formula	space group	case	functional	remark	result
TaSTe	-	2D form, under an in-plane biaxial strain of +1%	PBE	without LO-TO splitting	highest-frequency Γ mode without LO–TO splitting 313 cm^-1
Pb3SnO4	I4mm	-	rev-vdW-DF2	-	calculated Eg 0.93 eV
rock-salt zirconium(IV) carbide	-	-	PBE	-	electronic density of states near the Fermi level (within about 0.2 eV) 0.154 states/eV per atom; mean magnitude of the group velocity on the Fermi surface 5.577 10⁵ m/s; isotropically averaged Drude plasma energy 3.148 eV; orientation-averaged ρλ product 31.80 10⁻¹⁶ Ω m²
stannous selenide (SnSe)	-	2D form	HSE03	-	VBM depth below vacuum 4.28 eV